Task: estimate the rVV10 result for C₅Cl₂BrI₂N in P2₁/c, No. 14.
Answer: mean distance from the Cl site to its first shell of neighbours 1.739 Å

Task: estimate the r2SCAN+D3(BJ) result for octachloronaphthalene in P2₁/c, No. 14.
Answer: mean distance from the Cl site to its first shell of neighbours 1.714 Å